Calculated properties

LAK on r²SCAN geometries predicts that an In atom (bonded to 6 O; to 5 O without the defect; 2.79 Å from the defect) at interstitial H (charge +1; as a hydroxyl; nearest metals Zn at 2.4 Å, In at 2.8 Å, In at 2.8 Å, In at 2.9 Å and In at 3.2 Å) in a-In-Zn-O (cation ratio In:Zn = 2:1) (remark: such values missed their lab check, which had only other elements; a learned potential made the glass) has a C_Q(¹¹⁵In) of 200 MHz.

harmonic transition-state theory on rev-vdW-DF2 gives SiH4* dissociation to SiH3* + H* on Si/Ru(10-15) with 5.9 Si atoms/nm² (periodic surface cell of 1.35 square nanometres) (remark: this method missed its lab check on clean surfaces' barriers; it may split as it lands; no saddle was found on the path) a log10(k_1/s⁻¹), forward step, T = 200 °C of 12.6, a log10(k_1/s⁻¹), forward step, T = 300 °C of 12.7 and a log10(k_1/s⁻¹), forward step, T = 400 °C of 12.8.